When the reaction RuO4 → RuO4 (which only trades O with the surface, and is left with no bond to it) on amorphous SiO<sub>2</sub> with Si-bound CH<sub>3</sub> groups at an areal density of 4.1 nm⁻² (supercell area 1.45 nm², p<sub>gas</sub> = 10 Pa) is calculated with transition-state theory on rev-vdW-DF2//r²SCAN+rVV10 (remark: this method missed its lab check on sticking probabilities; a lower path may exist; a lower, reacted state exists; may include the release of crowding strain; one patch of a glass that a learned potential made; the saddle may be that of another motion; the slab may have a lower form; with estimated vibrations), the decadic logarithm of the rate coefficient in s⁻¹ for reaction out of the adsorbed state at 250 °C is -11.2.
We ran transition-state theory on rev-vdW-DF2//r²SCAN+rVV10 on the reaction N-[C4H8O]* + HfI4 → N-HfI3* + [C4H8O]I* at a full inhibitor layer of butanal (bound by butanal → C4H8O*; 0.9 per nm²) on a-Si<sub>3</sub>N<sub>4</sub> slab terminated by NH<sub>2</sub> (4.3 nm⁻²) and NH (4.3 nm⁻²) (supercell area 1.16 nm², p<sub>gas</sub> = 10 Pa) (remark: not checked against measurements; an unconfirmed saddle; its edge-sharing tetrahedra may be unusually reactive; one patch of a glass that a learned potential made; the slab has a lower form; with estimated vibrations) and found that its decadic logarithm of the rate coefficient in s⁻¹ for reaction out of the adsorbed state at 250 °C is 2.9.
We ran transition-state theory on ωB97M-V//r²SCAN+rVV10 on the reaction [C5H7O2]* + Mo(NtBu)2(NMe2)2 → NMe2* + [C5H7O2]Mo(NtBu)2(NMe2)* (Mo(NtBu)2(NMe2)2 = bis(tert-butylimido)bis(dimethylamido)molybdenum) at a full inhibitor layer of acetylacetone (enol) (bound by Hacac + OH* → C5H7O2* + H2O; 3.6 per nm²), less one molecule per cell, on amorphous Al2O3 with 7.2 OH per nm² (1.11 nm² cell, gas at 10 Pa) (remark: not checked against measurements; a lower path may exist; crowded by its periodic images; one patch of a glass that a learned potential made; the slab has a lower form; with estimated vibrations) and found that its decadic logarithm of the rate coefficient in s⁻¹ for reaction out of the adsorbed state at 250 °C is -16.5.
We ran transition-state theory on rev-vdW-DF2//r²SCAN+rVV10 on the reaction Si-H* + GeCl4 → Si-GeCl3* + HCl on Si(100)-(2×1):H with one H per dimer atom (supercell area 1.18 nm², p<sub>gas</sub> = 10 Pa) (remark: this method missed its lab check on sticking probabilities; other bonds change too; with estimated vibrations) and found that its decadic logarithm of the rate coefficient in s⁻¹ for reaction out of the adsorbed state at 250 °C is -0.2.